When the transition state of the gas-phase ligand exchange GaF3 + SiH(CH3)3 → GaHF2 + SiF(CH3)3 (singlet path) is calculated with ωB97X-D3(BJ), the length of the forming Si–F bond is 1.99 angstrom and the BO_Mayer(Si–F) of the forming bond is 0.42.